DFT results

Formula	Symmetry	Case	Theory	Remark	Surface energy [J/m2]
Ag1 Li2 Sb1 (1 0 0) surface	Cmcm	4.0 Å film	SCAN	doubtful: it includes the strain energy of another functional's geometry	0.46
Mn1 Ni4 (1 1 0) surface	I4/mmm	5.1 Å film	MEAM (force field)	-	1.86
C2 Ta1 Ti1 (1 1 0) surface	P4/mmm	4.4 Å film	PBE	doubtful: it includes the strain energy of another functional's geometry	1.72
Al2 As1 In1 P2 (11-20) surface	P3m1	6.0 Å film	PBEsol	-	0.79
Co1 Ni1 Si4 (0 0 1) surface	C2/m	6.4 Å film	LDA	doubtful: it includes the strain energy of another functional's geometry	2.17
Lu1 Os2 Si2 (1 0 0) surface	I4/mmm	4.1 Å film	PET-MAD-S 1.6 (machine-learned potential)	-	2.50
B2 ruthenium aluminide (1 1 0) surface	Pm-3m	6.3 Å film	r2SCAN	doubtful: it includes the strain energy of another functional's geometry	2.38
B3 Ir2 (1 0 0) surface	C2/m	15.7 Å film	r2SCAN	doubtful: it includes the strain energy of another functional's geometry	1.30